Computed values

Q: What does r2SCAN give for Er3Fe4Ge4 (space group Immm)?
A: The net moment without 4f moments is 0.00 μB per formula unit.